With r2SCAN, we obtain for CdHfN2 (P3m1) (on the lattice of ZnHfN2) an elastic constant C11 of 461.1 GPa, an elastic constant C12 of 204.0 GPa, an elastic constant C13 of 231.4 GPa, an elastic constant C33 of 490.7 GPa and an elastic constant C44 of -97.42 GPa. With HSE06+D3, we obtain for InSeBr (P6_3mc) (remark: doubtful: the cell is unstable against strain in DFT) an elastic constant C11 of 42.68 GPa, an elastic constant C12 of 52.74 GPa, an elastic constant C13 of 6.40 GPa, an elastic constant C33 of 17.73 GPa and an elastic constant C44 of 3.60 GPa. Calculations on CsCuBr3 (I4/mmm) with r2SCAN yield an elastic constant C11 of 35.21 GPa, an elastic constant C12 of 10.36 GPa, an elastic constant C13 of 7.56 GPa, an elastic constant C33 of 28.10 GPa and an elastic constant C44 of 10.48 GPa. Calculations on GaSnO3 (P-31m) (on the lattice of AlSnO3) with SevenNet-0 (machine-learned potential) yield an elastic constant C11 of 217.5 GPa, an elastic constant C12 of 113.3 GPa, an elastic constant C13 of 74.92 GPa, an elastic constant C33 of 174.0 GPa and an elastic constant C44 of -6.64 GPa. Calculations on WTa2Co (R-3m) with PET-OMat-S (machine-learned potential) yield an elastic constant C11 of 217.1 GPa, an elastic constant C12 of 260.0 GPa, an elastic constant C13 of 148.2 GPa, an elastic constant C33 of 340.8 GPa and an elastic constant C44 of -1151 GPa. Calculations on Zn3SiSe2F6 (P-3m1) with SevenNet-l3i5+D3(BJ) (machine-learned potential) yield an elastic constant C11 of 65.44 GPa, an elastic constant C12 of 76.34 GPa, an elastic constant C13 of 11.26 GPa, an elastic constant C33 of 27.24 GPa and an elastic constant C44 of -7.45 GPa. Calculations on WRu (Pm-3m) with HISS (remark: doubtful: the cell is unstable against strain in DFT) yield an elastic constant C11 of 224.0 GPa, an elastic constant C12 of 357.9 GPa and an elastic constant C44 of 126.2 GPa. With LDA, we obtain for TaIr (Pm-3m) (remark: doubtful: the cell is unstable against strain in DFT) an elastic constant C11 of 113.5 GPa, an elastic constant C12 of 382.4 GPa and an elastic constant C44 of 70.64 GPa. Calculations on Sr2Lu2O5 (P4/mmm) with HSE06 (remark: doubtful: the cell is unstable against strain in DFT) yield an elastic constant C11 of 149.6 GPa, an elastic constant C12 of 164.0 GPa, an elastic constant C13 of 59.83 GPa, an elastic constant C33 of 140.0 GPa and an elastic constant C44 of 32.87 GPa. Calculations on K3VTe4 (I-43m) with LDA yield an elastic constant C11 of 34.87 GPa, an elastic constant C12 of 9.55 GPa and an elastic constant C44 of -1.87 GPa. With rVV10, we obtain for Cr2CoGe (P4/mmm) (remark: doubtful: the cell is unstable against strain in DFT) an elastic constant C11 of 224.3 GPa, an elastic constant C12 of 263.6 GPa, an elastic constant C13 of 162.8 GPa, an elastic constant C33 of 310.1 GPa and an elastic constant C44 of 104.3 GPa. Calculations on Ni5Al (P4/mmm) with EAM (force field) (remark: doubtful: it relaxed to a cell whose proportions differ from the given one's by over 8%) yield an elastic constant C11 of 87.13 GPa, an elastic constant C12 of 109.8 GPa, an elastic constant C13 of 95.83 GPa, an elastic constant C33 of 130.4 GPa and an elastic constant C44 of 83.44 GPa. With PET-OMat-S (machine-learned potential), we obtain for NiW3 (Fm-3m) an elastic constant C11 of 234.3 GPa, an elastic constant C12 of 251.2 GPa and an elastic constant C44 of 138.9 GPa. Calculations on MgHg4Se2Te3 (I-4m2) with PBEsol yield an elastic constant C11 of 67.47 GPa, an elastic constant C12 of 26.34 GPa, an elastic constant C13 of 38.42 GPa, an elastic constant C33 of 52.48 GPa, a Poisson's ratio (Hill average) of 0.366 and a longitudinal speed of sound in a polycrystal of 2.933 km/s. With PET-MAD-S 1.6 (machine-learned potential), we obtain for SrSc2S4 (I422) (remark: doubtful: the cell is unstable against strain in DFT) an elastic constant C11 of 57.21 GPa, an elastic constant C12 of 12.80 GPa, an elastic constant C13 of 12.37 GPa, an elastic constant C33 of 126.2 GPa and an elastic constant C44 of -1.31 GPa. With SevenNet-l3i5 (machine-learned potential), we obtain for BiAuF6 (Fm-3m) an elastic constant C11 of 75.43 GPa, an elastic constant C12 of 76.57 GPa and an elastic constant C44 of 6.25 GPa. With PET-OMat-S (machine-learned potential), we obtain for ScPtCuTl (F-43m) an elastic constant C11 of 106.8 GPa, an elastic constant C12 of 109.8 GPa and an elastic constant C44 of 48.69 GPa. With PBEsol, we obtain for Ti2FeN (P6_3/mmc) an elastic constant C11 of 352.4 GPa, an elastic constant C12 of 89.78 GPa, an elastic constant C13 of 105.6 GPa, an elastic constant C33 of 377.1 GPa, an elastic constant C44 of 34.80 GPa and a Poisson's ratio (Hill average) of 0.319. With PET-OMat-S (machine-learned potential), we obtain for UCr2 (Fd-3m) (remark: doubtful: the cell is unstable against strain in DFT) an elastic constant C11 of 138.3 GPa, an elastic constant C12 of 168.8 GPa and an elastic constant C44 of -56.85 GPa. Calculations on CsBaAs (P-62m) with PBEsol (remark: doubtful: the cell is unstable against strain in DFT) yield an elastic constant C11 of 28.05 GPa, an elastic constant C12 of 30.41 GPa, an elastic constant C13 of 12.69 GPa, an elastic constant C33 of 37.16 GPa and an elastic constant C44 of 5.33 GPa. With PET-OMat-S (machine-learned potential), we obtain for PbCdTe2 (R3m) an elastic constant C11 of 32.14 GPa, an elastic constant C12 of 20.96 GPa, an elastic constant C13 of 20.42 GPa, an elastic constant C33 of 39.64 GPa and an elastic constant C44 of -3.92 GPa. With PBEsol, we obtain for LaSn (Pm-3m) (remark: doubtful: the cell is unstable against strain in DFT) an elastic constant C11 of -5.46 GPa, an elastic constant C12 of 86.59 GPa and an elastic constant C44 of -8.63 GPa. Calculations on Nb3Al4 (I4/mmm) with PET-OMAD-S (machine-learned potential) yield an elastic constant C11 of 119.5 GPa, an elastic constant C12 of 134.6 GPa, an elastic constant C13 of 108.6 GPa, an elastic constant C33 of 172.0 GPa and an elastic constant C44 of 64.40 GPa. With EAM (force field), we obtain for Ta (Fm-3m) (remark: doubtful: the cell is unstable against strain in DFT) an elastic constant C11 of 71.28 GPa, an elastic constant C12 of 148.3 GPa and an elastic constant C44 of 69.47 GPa. With LDA, we obtain for Ba2ZnO3 (P-3m1) (remark: doubtful: the cell is unstable against strain in DFT) an elastic constant C11 of 77.73 GPa, an elastic constant C12 of 143.4 GPa, an elastic constant C13 of 76.91 GPa, an elastic constant C33 of 173.2 GPa and an elastic constant C44 of 43.83 GPa. With PBEsol, we obtain for NiPtPdCu (F-43m) (remark: doubtful: the cell is unstable against strain in DFT) an elastic constant C11 of 196.5 GPa, an elastic constant C12 of 224.8 GPa and an elastic constant C44 of 130.2 GPa. With r2SCAN, we obtain for CsRbWO4 (I-4) an elastic constant C11 of 24.39 GPa, an elastic constant C12 of 16.66 GPa, an elastic constant C13 of 13.75 GPa, an elastic constant C33 of 14.95 GPa and an elastic constant C44 of -0.17 GPa. Calculations on La3Pd2 (I4/mmm) with SevenNet-l3i5 (machine-learned potential) (remark: doubtful: it relaxed to a cell whose proportions differ from the given one's by over 8%) yield an elastic constant C11 of 73.52 GPa, an elastic constant C12 of 30.81 GPa, an elastic constant C13 of 30.42 GPa, an elastic constant C33 of 73.26 GPa and an elastic constant C44 of -1.06 GPa. With MACE-MPA-0 (machine-learned potential), we obtain for CoAu2Ni3Si6 (P4mm) (remark: doubtful: it relaxed to a cell whose proportions differ from the given one's by over 8%) an elastic constant C11 of 165.1 GPa, an elastic constant C12 of 140.6 GPa, an elastic constant C13 of 128.0 GPa, an elastic constant C33 of 147.4 GPa and an elastic constant C44 of -77.36 GPa. With r2SCAN, we obtain for ScAsS4 (I-4) (remark: doubtful: the cell is unstable against strain in DFT) an elastic constant C11 of 24.34 GPa, an elastic constant C12 of 12.11 GPa, an elastic constant C13 of 10.58 GPa, an elastic constant C33 of 13.46 GPa and an elastic constant C44 of 9.60 GPa. With SevenNet-l3i5 (machine-learned potential), we obtain for CaRhP (P4_2/mmc) an elastic constant C11 of 202.5 GPa, an elastic constant C12 of 17.21 GPa, an elastic constant C13 of 18.47 GPa, an elastic constant C33 of 32.50 GPa and an elastic constant C44 of -10.34 GPa. Calculations on Y3O4Br (P4/mmm) with PBEsol (remark: doubtful: the cell is unstable against strain in DFT) yield an elastic constant C11 of 186.5 GPa, an elastic constant C12 of 65.55 GPa, an elastic constant C13 of 19.17 GPa, an elastic constant C33 of 86.22 GPa and an elastic constant C44 of -8.42 GPa.